Simulation summary

crystal	space group	system	functional	Voronoi spin population of the atom [electrons]
monoclinic HfO2	P21/c	Ca on Hf's site next to W on Hf's site, charge -1, spin 1/2, about C1 symmetry, nucleus: W with 7 O at 1.90 to 2.22 Å, part of the defect and with the most spin	DD-PBE0 on HSE06 geometries	0.740